First-principles data

Calculations on FeNiSi4 (space group R-3m, no. 166) with r2SCAN yield a 11 component of the elastic stiffness tensor in Voigt notation of 299 GPa, a 12 component of the elastic stiffness tensor in Voigt notation of 137 GPa, a 13 component of the elastic stiffness tensor in Voigt notation of 122 GPa, a 33 component of the elastic stiffness tensor in Voigt notation of 321 GPa, a 44 component of the elastic stiffness tensor in Voigt notation of 66.7 GPa and a 14 component of the elastic stiffness tensor in Voigt notation of -24.7 GPa.